Computed values

Ti2W [I4/mmm, tetragonal] (+1.5% biaxial strain in the (001) plane) was studied in hybrid DFT (HSE06), where its theoretical Eg equals 0.00 eV.
Within DFT (r2SCAN), CdHfN2 [P3m1, trigonal] (remark: without LO-TO splitting) is found to have a maximum zone-center phonon frequency (no LO-TO splitting) of 666 cm⁻¹.